Calculated properties

At the r²SCAN level, LaZr5N8 in P21/m (remark: the magnetic order is undecided) shows a net magnetic moment of 0.06 μB per atom.

At the r²SCAN level, tetragonal CaTh(AsO₄)(PO₄) in I4̄m2 shows a net magnetic moment of 0.00 μB per atom.

According to r²SCAN, tetragonal InGaAl₂N₄ in I4̄2m has a net magnetic moment of 0.00 μB per atom.

According to r²SCAN, cubic Pd₃Cu₂S in P4₁32 has a net magnetic moment of 0.00 μB per atom.

At the r²SCAN level, hexagonal copper monosulfide shows a net magnetic moment of 0.00 μB per atom.

At the r²SCAN level, tetragonal CsScTe₂ in I4̄2d shows a net magnetic moment of 0.00 μB per atom.

At the r²SCAN level, monoclinic Lu₄MgAl₆O₁₆ in C2/m shows a net magnetic moment of 0.00 μB per atom.

At the HSEsol level, rhombohedral In₃₂Sn₇SeS₃₂ in R3 shows a net magnetic moment of 0.00 μB per atom.

At the r²SCAN level, cubic KTlSn₂O₃ in P2₁3 shows a net magnetic moment of 0.00 μB per atom.

At the r²SCAN+U level, Fe11V2O4(PO4)7 in P1 shows a net magnetic moment of 0.02 μB per atom.

At the HSE level, rhombohedral Ca₂PI in R3̄m shows a net magnetic moment of 0.00 μB per atom.

At the r²SCAN level, tetragonal Ba₂ThTa₂N₆ in I4/mmm shows a net magnetic moment of 0.00 μB per atom.

According to r²SCAN+rVV10, monoclinic V₄S₇ in C2/m (remark: the magnetic order is undecided) has a net magnetic moment of 0.61 μB per atom.

At the r²SCAN level, YMg3BeB27 in Cm shows a net magnetic moment of 0.00 μB per atom.

At the r²SCAN+rVV10 level, tetragonal Na₅WSbSe₈ in I4̄m2 shows a net magnetic moment of 0.00 μB per atom.

At the r²SCAN level, cubic Ti₃Os₂SnO in Fd3̄m shows a net magnetic moment of 0.00 μB per atom.

According to r²SCAN, tetragonal Nb₂W₃Ir in P4/mmm has a net magnetic moment of 0.00 μB per atom.

At the revTPSS level, CrIr in P-6m2 (remark: the magnetic order is undecided) shows a net magnetic moment of 0.00 μB per atom.

At the r²SCAN+rVV10 level, tetragonal Sr₃AlO₄F in I4/mcm shows a net magnetic moment of 0.00 μB per atom.

At the r²SCAN level, triclinic ZnScGaTiO₆ in P1̄ shows a net magnetic moment of 0.00 μB per atom.

According to r²SCAN, Zr8Rh7Bi8 in F-43m has a net magnetic moment of 0.00 μB per atom.

At the r²SCAN level, monoclinic In₂(CN₂)₃ in C2/m shows a net magnetic moment of 0.00 μB per atom.

At the r²SCAN+U level, tetragonal PtMoO₄ in I4̄ shows a net magnetic moment of 0.00 μB per atom.

According to r²SCAN+rVV10, monoclinic Sr₂₄TcSi₇O₈ in Pm has a net magnetic moment of 0.03 μB per atom.